Simulation summary

O interstitial near the Si(001) interface with Si2N2O, d = 4.4 Å from interface 1 into a-Si2N2O, bonding: 2 Si (q = 0), 3 Si (q = -2)
functional: HSE
remark: one site in one model; this method missed its lab check
isotropic hyperfine coupling constant A_iso of the 14N nucleus with the most spin density, charge state -1: 33.8 MHz

V_O complex with 2 N replacing 2 neighboring O, near the a-HfO2/a-Al2O3 interface, 0.1 Å deep in a-Al2O3, measured from interface 1
functional: HSE
remark: one site in one model; this method missed its lab check
isotropic hyperfine coupling constant A_iso of the 14N nucleus with the most spin density, charge state +3: 35.4 MHz

N substituting for O, with H added, near the a-Al2O3/a-InGaZnO4 interface, 6.5 Å deep in a-InGaZnO4, measured from interface 1
functional: HSE
remark: one site in one model; the passivant doesn't stay bonded at the defect; its depth differs with its charge; this method missed its lab check
isotropic hyperfine coupling constant A_iso of the 14N nucleus with the most spin density, charge state +5: 43.4 MHz

O vacancy with added N near the interface of orthorhombic Hf0.5Zr0.5O2(100) on amorphous Al2O3, 0.7 Å deep in a-Al2O3, measured from interface 1
functional: HSE
remark: one site in one model; the defect moves or rebonds away from this site; this method missed its lab check
isotropic hyperfine coupling constant A_iso of the 14N nucleus with the most spin density, charge state +2: 19.1 MHz

Ga vacancy decorated with 2 H atoms near the Al2O3/GaN(0001) interface, in the GaN, 3.4 Å away from interface 1 with Al2O3, gallium face (0001)
functional: HSE
remark: one site in one model; this method missed its lab check
isotropic hyperfine coupling constant A_iso of the 14N nucleus with the most spin density, charge state 0: 33.7 MHz

near-interface V_Ga for SiO2 on polar-face GaN, in GaN, 3.9 Å from interface 2 (GaN (000-1), N face, against SiO2), 4 N neighbours
functional: HSE
remark: one site in one model; this method missed its lab check
isotropic hyperfine coupling constant A_iso of the 14N nucleus with the most spin density, charge state -2: 36.2 MHz

nitrogen dangling bond with two Ga neighbours and one Al neighbour plus an added F atom, near the interface of Si3N4 grown on the polar faces of Al0.25Ga0.75N, in the Al0.25Ga0.75N, 1.1 Å away from interface 2 with Si3N4, nitrogen face (000-1)
functional: HSE
remark: one site in one model; the passivant doesn't stay bonded at the defect; the defect moves or rebonds away from this site; this method missed its lab check
isotropic hyperfine coupling constant A_iso of the 14N nucleus with the most spin density, charge state -1: 31.9 MHz

N-decorated O vacancy near the interface of amorphous Al2O3 on amorphous InGa3Zn2O8, 5.2 Å deep in a-Al2O3, measured from interface 1
functional: HSE
remark: one site in one model; this method missed its lab check
isotropic hyperfine coupling constant A_iso of the 14N nucleus with the most spin density, charge state +3: 18.8 MHz

Si dangling bond (backed by three C) with N in place of the Si near the interface of SiO2 on the polar faces of 4H-SiC (model 2), d = 0.8 Å into 4H-SiC, interface 1: SiO2/Si-face 4H-SiC(0001)
functional: HSE
remark: one site in one model; this method missed its lab check
isotropic hyperfine coupling constant A_iso of the 14N nucleus with the most spin density, charge state -1: 56.2 MHz

N substituting for O, with H added, near the a-HfO2/a-InGa3Zn2O8 interface, 2.3 Å deep in a-InGa3Zn2O8, measured from interface 1
functional: HSE
remark: one site in one model; this method missed its lab check
isotropic hyperfine coupling constant A_iso of the 14N nucleus with the most spin density, charge state +1: 45.2 MHz

V_O–N pair near the monoclinic HfO2(001)/amorphous SiO2 heterointerface, distance to interface 2 = 0.8 Å, in m-HfO2
functional: HSE
remark: one site in one model; this method missed its lab check
isotropic hyperfine coupling constant A_iso of the 14N nucleus with the most spin density, charge state +3: 34.7 MHz

nitrogen substituting for oxygen near the interface of amorphous HfO2 on amorphous InGaZn4O7, z = 1.7 Å into a-HfO2 (z = 0 at interface 2), bonding neighbors: 3 Hf
functional: HSE
remark: one site in one model; this method missed its lab check
isotropic hyperfine coupling constant A_iso of the 14N nucleus with the most spin density, charge state 0: 19.9 MHz